Simulation summary

According to GGA-PBEsol, Rh2Ir7 (No. 162) has an average volume per atom of 13.9 Å³/atom.
At the SCAN+rVV10 level, In2Bi2Te5S (No. 6) shows an average volume per atom of 31.1 Å³/atom.